| formula | case | method | remark | log10 of the rate constant for desorption in s⁻¹ at 200 °C | log10 of the rate constant for desorption in s⁻¹ at 300 °C | log10 of the rate constant for desorption in s⁻¹ at 400 °C |
|---|---|---|---|---|---|---|
| Al(dmap)I2 adsorbed on Al/Ni-terminated NiAl(110) | dmap: 1-dimethylamino-2-propoxide | detailed balance with unit sticking on optB88-vdW//rev-vdW-DF2 | the same calculation in rev-vdW-DF2 missed its lab check on binding energies; a bond is so stretched that an adsorbate may be little more than its pieces; some starts fell apart, so it may be short-lived | 0.7 | 3.8 | 6.0 |